Computed values

Within PBEsol + harmonic transition-state theory on rescaled r2SCAN geometries and vibrations, interstitial F diffusion in WC (tungsten monocarbide) [P6̄m2] (on the way F takes a site of C and pushes that atom out, in the fastest direction, along [001], under 1 bar each of HF and H2, as if the solution stayed dilute and no compound formed) (remark: not checked against measurements; a lower path may have been missed) is found to have a log10 permeability in atoms/(m·s) at 100 °C of -101.4, a log10 permeability in atoms/(m·s) at 400 °C of -48.2 and a log10 permeability in atoms/(m·s) at 800 °C of -23.5. Within PBEsol + harmonic transition-state theory on rescaled r2SCAN geometries and vibrations, interstitial S diffusion in RuO₂ (ruthenia) [P4₂/mnm] (in the fastest direction, nearly isotropic, under 1 bar each of H2S and H2, as if the solution stayed dilute and no compound formed) (remark: not checked against measurements; run without spin, though r2SCAN would give the crystal moments; a lower path may have been missed) is found to have a log10 permeability in atoms/(m·s) at 100 °C of -48.4, a log10 permeability in atoms/(m·s) at 400 °C of -18.2 and a log10 permeability in atoms/(m·s) at 800 °C of -4.0. Within r2SCAN+rVV10 + harmonic transition-state theory on rescaled r2SCAN geometries and vibrations, interstitial O diffusion in Nb₄N₃ (niobium nitride) [I4/mmm] (at rest O takes a site of N and pushes that atom out, in the fastest direction, within the (001) plane, under 1 bar of O2, as if the solution stayed dilute and no compound formed) (remark: not checked against measurements; the lowest interstitial has a host atom off its site, which may take a high barrier to reach; in the undisturbed crystal it would dissolve less, bind to vacancies more strongly and perhaps move faster; one saddle of the network is mostly a move of host atoms, with an assumed prefactor; a lower path may have been missed; reaching this path from the most stable site may cost more; beyond the dilute limit, so only a formal value) is found to have a log10 permeability in atoms/(m·s) at 100 °C of 9.3, a log10 permeability in atoms/(m·s) at 400 °C of 13.2 and a log10 permeability in atoms/(m·s) at 800 °C of 15.0. Interstitial S diffusion in PtAl₂ (platinum dialuminide) [Fm3̄m] (at rest S takes a site of Pt and pushes that atom out, under 1 bar each of H2S and H2, as if the solution stayed dilute and no compound formed) was studied in RPBE + harmonic transition-state theory on rescaled r2SCAN geometries and vibrations (remark: not checked against measurements; the lowest interstitial has a host atom off its site, which may take a high barrier to reach; in the undisturbed crystal it would dissolve less, bind to vacancies much more strongly and perhaps move faster), where its log10 permeability in atoms/(m·s) at 100 °C equals -11.5, its log10 permeability in atoms/(m·s) at 400 °C equals 2.6 and its log10 permeability in atoms/(m·s) at 800 °C equals 9.2. Within r2SCAN + harmonic transition-state theory, interstitial Br diffusion in Mo₃Si (trimolybdenum silicide) [Pm3̄n] (under 1 bar each of HBr and H2, as if the solution stayed dilute and no compound formed) (remark: not checked against measurements; the small cell strains the interstitial, raising its energy; the small cell strains the saddle, raising its energy) is found to have a log10 permeability in atoms/(m·s) at 100 °C of -129.1, a log10 permeability in atoms/(m·s) at 400 °C of -64.2 and a log10 permeability in atoms/(m·s) at 800 °C of -34.0. Within r2SCAN + harmonic transition-state theory, interstitial P diffusion in Ni₂Si (dinickel silicide) [Pnma] (at rest P takes a site of Si and pushes that atom out, in the fastest direction, along [010], under 1 bar each of PH3 and H2, as if the solution stayed dilute and no compound formed) (remark: not checked against measurements; the lowest interstitial has a host atom off its site, which may take a high barrier to reach; in the undisturbed crystal it would dissolve less, bind to vacancies more strongly and perhaps move faster; the small cell strains the saddle, raising its energy; reaching this path from the most stable site may cost more) is found to have a log10 permeability in atoms/(m·s) at 100 °C of -32.3, a log10 permeability in atoms/(m·s) at 400 °C of -7.7 and a log10 permeability in atoms/(m·s) at 800 °C of 3.9. Within r2SCAN+rVV10 + harmonic transition-state theory on rescaled r2SCAN geometries and vibrations, interstitial C diffusion in Ta₄N₃ (tantalum nitride) [I4/mmm] (on the way C takes a site of N and pushes that atom out, in the fastest direction, within the (001) plane, under 1 bar each of CH4 and H2, as if the solution stayed dilute and no compound formed) (remark: not checked against measurements; a lower path may have been missed; beyond the dilute limit, so only a formal value) is found to have a log10 permeability in atoms/(m·s) at 100 °C of -35.6, a log10 permeability in atoms/(m·s) at 400 °C of -7.2 and a log10 permeability in atoms/(m·s) at 800 °C of 6.2. Interstitial Br diffusion in Ru-Al compound Ru₂Al₃ [I4/mmm] (in the fastest direction, within the (001) plane, under 1 bar of Br2, as if the solution stayed dilute and no compound formed) was studied in r2SCAN+rVV10 + harmonic transition-state theory on rescaled r2SCAN geometries and vibrations (remark: not checked against measurements; the small cell strains the interstitial, raising its energy; the small cell strains the saddle, raising its energy; reaching this path from the most stable site may cost more), where its log10 permeability in atoms/(m·s) at 100 °C equals -95.7, its log10 permeability in atoms/(m·s) at 400 °C equals -45.4 and its log10 permeability in atoms/(m·s) at 800 °C equals -22.0. Interstitial F diffusion in Pd (palladium) [Fm3̄m] (under 1 bar of F2, as if the solution stayed dilute and no compound formed) was studied in PBEsol + harmonic transition-state theory on rescaled r2SCAN geometries and vibrations (remark: not checked against measurements; run without spin, though r2SCAN would give the crystal moments), where its log10 permeability in atoms/(m·s) at 100 °C equals -9.0, its log10 permeability in atoms/(m·s) at 400 °C equals 3.4 and its log10 permeability in atoms/(m·s) at 800 °C equals 9.2. Interstitial C diffusion in Ti₅Si₃ (pentatitanium trisilicide) [P6₃/mcm] (in the fastest direction, along [001], under 1 bar each of CH4 and H2, as if the solution stayed dilute and no compound formed) was studied in r2SCAN + harmonic transition-state theory (remark: not checked against measurements; a lower path may have been missed; beyond the dilute limit, so only a formal value), where its log10 permeability in atoms/(m·s) at 100 °C equals -5.6, its log10 permeability in atoms/(m·s) at 400 °C equals 9.0 and its log10 permeability in atoms/(m·s) at 800 °C equals 16.0. Interstitial Br diffusion in Al (aluminium) [Fm3̄m] (under 1 bar of Br2, as if the solution stayed dilute and no compound formed) was studied in r2SCAN+rVV10 + harmonic transition-state theory on rescaled r2SCAN geometries and vibrations (remark: not checked against measurements; the small cell strains the interstitial, raising its energy; the small cell strains the saddle, raising its energy; the barrier differs much at the rougher settings that chose the path), where its log10 permeability in atoms/(m·s) at 100 °C equals -51.0, its log10 permeability in atoms/(m·s) at 400 °C equals -20.2 and its log10 permeability in atoms/(m·s) at 800 °C equals -5.9.